a film of trigonal GeO2 (10-10) on α-W (110) was studied in r²SCAN+rVV10 (remark: an idealized interface; this method failed its lab check), where its frozen-ion inverse interfacial capacitance equals -2.9 m²/F and its ΔEOT (frozen ions) equals -1.0 angstrom.

Within r²SCAN+rVV10, a film of MgAl2O4 (100) on Al (100) (remark: an idealized interface; this method failed its lab check) is found to have a frozen-ion inverse interfacial capacitance of 1.7 m²/F and a ΔEOT (frozen ions) of 0.6 angstrom.

Within r²SCAN+rVV10, a film of BaZrO3 (110) on Ni (110) (remark: an idealized interface; this method failed its lab check) is found to have a frozen-ion inverse interfacial capacitance of -1.7 m²/F and a ΔEOT (frozen ions) of -0.6 angstrom.

Within r²SCAN+rVV10, a film of Zr3GeO8 (001) on Cu (100) (remark: an idealized interface; this method failed its lab check) is found to have a frozen-ion inverse interfacial capacitance of -0.5 m²/F and a ΔEOT (frozen ions) of -0.2 angstrom.

R-3c LaAlO3(01-12) on Fm-3m Ir(100) was studied in r²SCAN+rVV10 (remark: an idealized interface; this method failed its lab check), where its frozen-ion inverse interfacial capacitance equals 2.6 m²/F and its ΔEOT (frozen ions) equals 0.9 angstrom.

I-42d SiO2(100) on P63/mmc Ti(0001) was studied in r²SCAN+rVV10 (remark: an idealized interface; this method failed its lab check), where its frozen-ion inverse interfacial capacitance equals -2.9 m²/F and its ΔEOT (frozen ions) equals -1.0 angstrom.

Within r²SCAN+rVV10, Pnma CaZrO3(010) on Fm-3m NiSi2(110) (remark: an idealized interface; this method failed its lab check) is found to have a frozen-ion inverse interfacial capacitance of 0.1 m²/F and a ΔEOT (frozen ions) of 0.1 angstrom.

Pnma LaScO3(100) on Im-3m Mo(110) was studied in r²SCAN+rVV10 (remark: an idealized interface; this method failed its lab check), where its frozen-ion inverse interfacial capacitance equals -1.9 m²/F and its ΔEOT (frozen ions) equals -0.6 angstrom.

a film of YAlO3 (110) on hexagonal Co (10-11) was studied in r²SCAN+rVV10 (remark: an idealized interface; this method failed its lab check), where its frozen-ion inverse interfacial capacitance equals 0.5 m²/F and its ΔEOT (frozen ions) equals 0.2 angstrom.

a film of Lu2O3 (110) on Nb (110) was studied in r²SCAN+rVV10 (remark: an idealized interface; this method failed its lab check), where its frozen-ion inverse interfacial capacitance equals -1.7 m²/F and its ΔEOT (frozen ions) equals -0.6 angstrom.

Within r²SCAN+rVV10, a film of LaOF (001) on Au (100) (remark: an idealized interface; this method failed its lab check) is found to have a frozen-ion inverse interfacial capacitance of 1.7 m²/F and a ΔEOT (frozen ions) of 0.6 angstrom.

Within r²SCAN+rVV10, a film of cubic BN (110) on Pd (100) (remark: an idealized interface; this method failed its lab check) is found to have a frozen-ion inverse interfacial capacitance of -1.6 m²/F and a ΔEOT (frozen ions) of -0.5 angstrom.

a film of Y2SiO5 (11-1) on Mo (110) was studied in r²SCAN+rVV10 (remark: an idealized interface; this method failed its lab check), where its frozen-ion inverse interfacial capacitance equals -0.5 m²/F and its ΔEOT (frozen ions) equals -0.2 angstrom.

Within r²SCAN+rVV10, a film of monoclinic Al2O3 (100) on 1L WSe2 (remark: an idealized interface; this method failed its lab check) is found to have a frozen-ion inverse interfacial capacitance of 8.9 m²/F and a ΔEOT (frozen ions) of 3.1 angstrom.

a film of YAlO3 (001) on NiSi2 (110) was studied in r²SCAN+rVV10 (remark: an idealized interface; this method failed its lab check), where its frozen-ion inverse interfacial capacitance equals 0.5 m²/F and its ΔEOT (frozen ions) equals 0.2 angstrom.

a film of AlN (10-10) on NiSi (011) was studied in r²SCAN+rVV10 (remark: an idealized interface; this method failed its lab check), where its frozen-ion inverse interfacial capacitance equals -0.4 m²/F and its ΔEOT (frozen ions) equals -0.1 angstrom.